Calculated properties

| compound | symmetry | case | theory | net magnetic moment μ [Bohr magnetons per atom] | measured |
|---|---|---|---|---|---|
| rutile O2V | - | (001) biaxial strain, ε = +1.6% | WC | 0.33 | - |
| B2CoFe | P2_1/m | +4.5% axial strain along [001] at fixed cross-section | PBE | 0.29 | - |
| CoNiPt2 | Cmmm | (010) biaxial strain, ε = -1% | LDA | 0.78 | - |
| InO3V | R3c | uniaxial strain ε = -2.4% along [0001] | PBEsol | 0.39 | - |
| V2WTiO8 | Pm | on the lattice of Hf2WTiO8 | LDA | 0.29 | - |
| Al4Co2IrNi | Pmmm | -2.25% (001) biaxial strain, out-of-plane dimension fixed | r2SCAN | 0.15 | - |
| Heusler FeCo2In | Fm-3m | +3% biaxial strain in the (001) plane | PBEsol | 1.28 | - |
| Fe3Ni2Pt | C2/m | - | PBE | 1.63 | - |
| Co2Fe3Ni | P2/m | - | PBE | 2.06 | - |
| Cs4FeGe2O7 | P-1 | - | PBE+U | 0.29 | - |
| MnZn3SeTe3 | Amm2 | at 4 GPa | PBE | 0.62 | - |
| CoNi3 | R-3m | +3% biaxial strain in the (0001) plane, other dimensions held | r2SCAN | 1.00 | unstrained Co0.25Ni0.75 (alloy, Fm-3m): saturation moment per atom = 0.89 μB |
| HfO4V | Cmmm | uniaxial strain ε = +0.8% along [100] | PBE | 0.17 | - |
| Ca2F9GaMn | P2_1 | - | PBE+U | 0.39 | - |
| CsCl-type MnPd | - | uniaxial strain ε = +2% along [001] | PBE | 0.00 | - |
| WCo2Si | Fm-3m | - | r2SCAN | 0.98 | - |